First-principles data

Formula, Symmetry, Case, Method, Remark, Result
Al(CH3)3* → Al(CH3)2* + CH3* on W(110), -, -, r2SCAN+rVV10//rev-vdW-DF2, the same calculation in rev-vdW-DF2 missed its lab check; the saddle is mainly another motion than the bond's breaking, activation barrier from the adsorbed reactant 0.08 eV; energy of the transition state relative to the gas-phase reactant -2.21 eV
clean TiN (100) facet, -, "reaction [C6H3N3]H* + RuO4 → [C6H3N3]ORuO2(OH)* at a full inhibitor layer of benzotriazole (bound by benzotriazole → C6H4N3* + ½ H2; 5.0 per nm²), less one molecule per cell,, A = 1.78 nm² per cell", optB88-vdW//r2SCAN+rVV10, "not checked against measurements; the adsorbed precursor is ionized, so this holds only at about one per cell", activation barrier (from the adsorbed state) 0.95 eV
gas-phase reaction SiHMe(OEt)2 + H2O → SiHMe(OH)(OEt) + EtOH, -, -, transition-state theory on ωB97M(2)//PBE0-D3(BJ), not checked against measurements; the barrier from the reactants' complex may be much higher, log10 of the rate per molecule in s⁻¹ under 100 Pa of the co-reactant (200 °C) -9.0; log10 of the rate per molecule in s⁻¹ under 100 Pa of the co-reactant (300 °C) -7.2; log10 of the rate per molecule in s⁻¹ under 100 Pa of the co-reactant (400 °C) -5.8
reactant complex of the gas-phase oxidative addition RhCp + HI → RhHCpI, -, spin triplet, r2SCAN-D4//ωB97X-D3(BJ), not checked against measurements, enthalpy at 298 K relative to the separated reactants -97.5 kJ/mol
gas-phase dissociation SeCl(OMe)⁺ → SeCl⁺ + OCH3, -, -, ωB97M-V//ωB97X-D3(BJ), not checked against measurements, dissociation energy at 0 K 2.90 eV
the reaction SiI2OC(CH3)(CHC(CH3)(O))* → SiIOC(CH3)(CHC(CH3)(O))* + I* on Si-terminated IrSi(011) (axes b < a < c), -, -, rev-vdW-DF2, not checked against measurements, reaction energy (each species adsorbed separately) -0.69 eV
isolated neutral Au–Bi diatomic system, -, "lowest-lying state found, classical elastic scattering, repulsive part of the interaction, vs. relative kinetic energy", scalar-relativistic LDA, not checked against measurements, momentum-transfer cross section (at 100 eV) 6.16 Å²; momentum-transfer cross section (at 300 eV) 4.16 Å²; momentum-transfer cross section (at 1000 eV) 2.46 Å²; momentum-transfer cross section (at 3000 eV) 1.42 Å²
InGaZnO4 (R3m) doped with tantalum to 7.7×10²⁰ atoms/cm³ (6.25% of the indium sites), -, "crystalline, separate Ga and Zn layers, periodic dopants (q = 0), undoped r2SCAN cell, w/o SOC", LAK on r2SCAN geometries, the same calculation in HSE06 missed its lab check, calculated change in the band gap (undoped host with as many electrons in jellium) 0.020 eV; rise of the absorption edge (undoped host with as many electrons in jellium) 1.433 eV; optical effective mass (undoped host with as many electrons in jellium) 0.496 m_e; unscreened plasma energy (undoped host with as many electrons in jellium) 2.06 eV
bare Co(0001), -, "C atom (in CH3O2S; bonded to 3 H and S) of reacted MeSO3H (split into CH3O2S (on Co) and OH (on Co)), coverage 1.19 per nm²", PBEsol ΔSCF on r2SCAN+rVV10 geometries, not checked against measurements; other products may be lower, "core-level C 1s binding-energy shift (relative to C bonded to 3 H and S in gaseous MeSO3H, after adding the adsorbate-free surface's work function) -1.86 eV"
"Cl⁻ formation from gaseous Al(SiH3)Cl2 by electron-induced ion-pair dissociation, leaving Al(SiH3)Cl⁺", -, -, ωB97M-V//ωB97X-D3(BJ), not checked against measurements, thermochemical threshold energy at 0 K 8.13 eV
gas-phase reaction AlH2F → AlHF + H, -, -, CCSD(T)//PBE0-D3(BJ), not checked against measurements, reaction enthalpy at 298 K 355.8 kJ/mol
CH3C(C)NCHCHN* → CH3CC* + NCHCHN* on Al/Ni-terminated NiAl(110), -, -, optB88-vdW//rev-vdW-DF2, not checked against measurements, reaction energy (each species adsorbed separately) -0.04 eV
amorphous indium-zinc oxide (1:5 In:Zn), -, "In atom (bonded to 5 O; 2.66 Å from the defect) at an O vacancy holding two H (charge +2; as one H on metal and a hydroxyl; the missing O was bonded to 3 In; nearest metals In at 2.1 Å, In at 2.2 Å, In at 2.9 Å, Zn at 3.5 Å and In at 3.6 Å)", DFT-r2SCAN, "not checked against measurements; a learned potential made the glass; without the cell's charged background, about 0.2 eV higher per unit of positive charge; with the core hole its sign may differ", initial-state In 1s binding-energy shift (relative to its element's mean in the defect-free film) 0.12 eV; initial-state In 1s binding-energy shift (relative to the same atom without the defect) 0.25 eV
gas-phase dissociative ionization e⁻ + WO2(OEt)2 → WO(OEt)2⁺ + O + 2 e⁻, -, -, B2GP-PLYP-D3(BJ)//ωB97X-D3(BJ), not checked against measurements, thermochemical threshold energy at 0 K 14.05 eV
C, Fd-3m, "in shear on (001) along [110], other stresses relaxed", DFT-r2SCAN, -, shear modulus (at small strain) 591 GPa
β-carborundum, -, "F interstitial defect, -1 charge state, 1 × 10²⁰ defects per cm³, at 300 K within the relaxation time approximation, excluding scattering by free carriers", PBEsol (partly with r2SCAN force constants) + T-matrix and Boltzmann transport, the same calculation in r2SCAN missed its lab check on dopants that give free carriers; the defect's scattering is probably a little low; may not be converged in the phonon mesh, phonon frequency (below which 50% of the heat is carried) 3.9 THz; phonon mean free path (below which 50% of the heat is carried) 780 nm
lanthanum disilicide, I4_1/amd, substitutional Si (Si_La) in the off-centre configuration, PBEsol + defect scattering theory, not checked against measurements, residual resistivity in the dilute limit (averaged over directions) 13.5 μΩ cm per at.%
the gas-phase reaction ZrF2Cl2 → ZrF2Cl + Cl, -, -, CCSD(T)//PBE0-D3(BJ), not checked against measurements, bond dissociation enthalpy at 298 K 481.6 kJ/mol
Pca2₁ Hf0.5Zr0.5O2 with 6.25% Ga on cation sites and 3.12% F on anion sites, -, "fully relaxed, one Hf15Zr15Ga2O62F2 SQS, uniform switching through the tetragonal P4_2/nmc structure", DFT-PBEsol, not checked against measurements; the tetragonal structure is distorted, "switching barrier 49.7 meV per formula unit; energy of the reversed state relative to the start, with the dopants left in place 22.8 meV per formula unit; spontaneous polarization (half the charge switched along c) 46.9 μC/cm²"
a-Hf0.5Zr0.5O2/a-SiO2 stack, -, O atom (bonded to 2 Si at 1.63 Å with an angle of 130°; 5.9 Å into the amorphous SiO2 from the interface) in a stack, r2SCAN ΔSCF on HSE06 geometries, atoms' shifts narrowly missed their lab check; one small model of the interface; includes this model's interface dipole, core-level O 1s binding-energy shift (relative to the mean line inside the amorphous Hf0.5Zr0.5O2) 2.07 eV
gas-phase dissociation HfBr(NMe2) → HfBr + NMe2, -, -, B2GP-PLYP-D3(BJ)//ωB97X-D3(BJ), not checked against measurements; the spin-orbit correction may lower a closed shell slightly too much; spin-contaminated, bond dissociation energy at 0 K 4.27 eV
low-density a-InGaZnO4 (ρ = 4.75 g/cm³), -, "Ga atom (bonded to 4 O; 3.26 Å from the defect) at an O vacancy holding one H (charge +1; as H on metal; the missing O was bonded to 2 In and 1 Ga; nearest metals Ga at 1.9 Å, In at 2.4 Å, In at 2.9 Å, Zn at 3.3 Å and Zn at 4.0 Å)", HSE06 on r2SCAN geometries, such values missed their lab check; a learned potential made the glass, quadrupole coupling C_Q of ⁷¹Ga -20.5 MHz
CH3NCH2 adsorbed on Mo(110), -, -, RPBE//rev-vdW-DF2, the same calculation in rev-vdW-DF2 missed its lab check on binding energies, harmonic free energy of adsorption at 10 Pa (200 °C) -0.29 eV; harmonic free energy of adsorption at 10 Pa (300 °C) -0.02 eV; harmonic free energy of adsorption at 10 Pa (400 °C) 0.25 eV
a-InGaZnO (In:Ga:Zn = 3:1:2), -, "O atom (bonded to 1 Ga and 3 Zn at 1.85 to 2.08 Å), quenched sample no. 3, free of defects", LAK on r2SCAN geometries, such values missed their lab check; a learned potential made the glass, quadrupole coupling C_Q of ¹⁷O 1.88 MHz